[r²SCAN+D3(BJ)] baddeleyite titanium(IV) oxide, applied [100]–[010] shear of +4.5%: calculated energy gap = 2.7 eV; vs expt.: unstrained TiO2 (phase not stated): band gap 3.0 eV (298 K)
[DFT-PBEsol] Rh3Ti2Y (P4/mmm, tetragonal), same cell size and shape as YHf2Rh3: calculated energy gap = 0.0 eV
[DFT-HSE06] FeNb2Ta2 (I4/mmm, tetragonal): calculated energy gap = 0.0 eV
[DSH] elemental sulfur (S) (P3_221, trigonal), ε_[0001] = +0.75%, uniaxial: calculated energy gap = 4.1 eV; vs expt.: unstrained S (Fddd): band gap 2.65 eV (298 K)